DFT results

Compound & Case & Functional & Remark & Quadrupole coupling C_Q of ¹⁷O [MHz] & Field-gradient asymmetry η \\
\hline
amorphous InGaZnO4 (cooled at 3 K/ps) & O atom (bonded to 2 In, 1 Ga and 1 Zn; 3.70 Å from the defect) at interstitial H (charge +1; as a hydroxyl; nearest metals Ga at 2.3 Å, In at 2.5 Å, In at 2.8 Å, In at 3.1 Å and Zn at 3.2 Å) & DFT (r2SCAN) & such values missed their lab check; a learned potential made the glass & -3.71 & 0.44 \\